formula	symmetry	system	theory	remark	N_p↑ − N_p↓ in the atom's PAW sphere [electrons]
monoclinic HfO2	P2_1/c	Lu_Hf-Si_Hf associate, charge 0, spin 1/2, about C1 symmetry, nucleus: O with 3 Hf at 2.05 to 2.12 Å, 2.72 Å from the atom with the most spin	HSE06 hybrid DFT	a lower, rearranged state exists	0.013